DFT results

Task: estimate the DFT (LDA) result for monoclinic ordered Zr₀.₅Ti₁.₅CrN₃ (space group #10) (remark: doubtful: it includes the strain energy of another functional's geometry).
Answer: ΔE_f -1.64 eV/atom

Q: What does MACE-MPA-0+D3(BJ) (machine-learned potential) give for a two-dimensional structure of rhombohedral Bi₂Se₃ (space group #166) (1 monolayer)?
A: The ΔE_f is -0.38 eV/atom.

Q: What does DFT-PBEsol give for ZrTa4C5 (space group C2/m)?
A: The ΔE_f is -0.76 eV/atom.

Q: What does DFT-PBEsol give for HfW3O8 (space group P1)?
A: The ΔE_f is -2.21 eV/atom.

Task: estimate the SCAN result for orthorhombic HgB₂CSi (space group #31) (remark: doubtful: it includes the strain energy of another functional's geometry).
Answer: ΔE_f 0.43 eV/atom

Q: What does MACE-MPA-0+D3(BJ) (machine-learned potential) give for a two-dimensional structure of monoclinic Bi₃SbTe₆ (space group #8) (1 monolayer)?
A: The ΔE_f is -0.13 eV/atom.

Q: What does DFT (LDA) give for monoclinic Al₂CoRu (space group #4)?
A: The ΔE_f is -0.45 eV/atom.

Q: What does DFT-PBEsol give for orthorhombic HfWO₄ (space group #47)?
A: The ΔE_f is -2.60 eV/atom.

Q: What does DFT-r2SCAN give for rhombohedral NaSbSSe (space group #160) (remark: doubtful: it includes the strain energy of another functional's geometry)?
A: The ΔE_f is -0.74 eV/atom.

Q: What does DFT (LDA) give for orthorhombic Ta₂SnCaO₇ (space group #74) (remark: doubtful: it includes the strain energy of another functional's geometry)?
A: The ΔE_f is -2.97 eV/atom.

Task: estimate the DFT-PBE result for a sheet of Zr2Ti2Te7Se.
Answer: ΔE_f -0.83 eV/atom

Q: What does MACE-MPA-0 (machine-learned potential) give for monoclinic ordered Ge₀.₂₅Si₀.₇₅ (space group #10)?
A: The ΔE_f is 0.00 eV/atom.